Simulation summary

Li2MnSiSe4 [I-42m], +2.25% biaxial strain in the (001) plane | r2SCAN meta-GGA (remark: doubtful) | hole mass (harmonic mean over directions) 0.731 m_e